With SevenNet-l3i5 (machine-learned potential), we obtain for Ba2Cl6Sr (P-62m) a heat of formation of -2.6 eV per atom. Calculations on S2Sc3 (R-3m) ((10-10)-plane biaxial strain: -4.5%, cell clamped out of plane) with PBEsol yield a density of states within about 0.2 eV of the Fermi energy of 0.892 states/eV per atom, an elastic strain energy of 59.84 meV per atom and an avg. in-plane stress (+ = tension) of -12.24 GPa. Calculations on L10 MnPd with PET-OMat-S (machine-learned potential) (remark: not the ground state) yield a minimum optical phonon frequency ω_min at the Γ point (imaginary modes negative) of 183.8 cm^-1. With r²SCAN, we obtain for AgSbZr (Pnma) a Debye temperature derived from elastic moduli of 245.8 K.